{"compound": "BaZnGa", "space_group": "P-6m2", "system": "gallium-site lithium (Li_Ga), site fraction 1/8", "method": "PBEsol", "substitution energy [eV]": 0.7}
{"compound": "Au3In5Sn", "space_group": "Imm2", "method": "PBEsol", "elastic Debye temperature [K]": 168.3}
{"compound": "MgSnO2", "space_group": "Ama2", "method": "optB86b-vdW", "remark": "doubtful: it includes the strain energy of another functional's geometry", "formation energy [eV/atom]": -2.0}
{"compound": "AcZnPO", "space_group": "P4/nmm", "method": "HSE06", "electron effective mass [m_e]": 0.25}
{"compound": "WMn2Al", "space_group": "Fm-3m", "system": "(110) surface, 6.2 Å film", "method": "PBEsol", "magnetic moment [μB/atom]": 0.6}
{"compound": "CdBr2", "space_group": "P63mc", "system": "sheet, 2 layers", "method": "mTASK", "remark": "doubtful", "hole mass (harmonic mean over directions) [m_e]": 1.177}
{"compound": "Ta2Pt3S2Se8", "space_group": "C2/m", "system": "two-dimensional crystal, 1L nanosheet", "method": "r2SCAN+D3(BJ)", "density of states within about 0.2 eV of the Fermi level [states/eV per atom]": 0.228}
{"compound": "FrAgGeF6", "space_group": "P312", "system": "neutral native fluorine interstitial (F_i), 27-atom supercell, elemental reference states", "method": "HSE06", "remark": "doubtful: it includes the strain energy of another functional's geometry", "formation energy [eV]": -0.5}
{"compound": "Sn6PbGeSi4", "space_group": "C222", "method": "SOGGA", "density of states within about 0.4 eV of the Fermi level [states/eV per atom]": 0.080, "energy of mixing from Sn3GeSi2 and Sn3PbSi2 in the I-4m2 structure [meV/atom]": 4.321}
{"compound": "HfZrW2C4", "space_group": "C2/m", "method": "PET-MAD-S 1.6 (machine-learned potential)", "volume [Å³/atom]": 11}
{"compound": "MoNi2", "space_group": "Cmcm", "method": "MS1", "density of states within about 0.2 eV of the Fermi level [states/eV per atom]": 0.522}
{"compound": "V2Fe3Pt3", "space_group": "Pmmm", "system": "neutral platinum-on-vanadium antisite defect (Pt_V), calculated in a cell of 32 atoms", "method": "r2SCAN", "remark": "doubtful", "density of states within about 0.4 eV of the Fermi level [states/eV per atom]": 0.613, "spin polarisation near the Fermi level [%]": -68.42, "net spin moment of the cell [μB]": 19.5, "largest spin moment on one atom [μB]": 3.143}